## Mg solute atom in the Σ9 (221)/[1-10] symmetric tilt GB of face-centred cubic Ir, substitutional at the most compressed Ir site, one solute per 0.89 nm²
DFT (r2SCAN) results
remark: this method missed its lab check
E_seg relative to a substitutional site in bulk Ir (negative if bound): 0.08 eV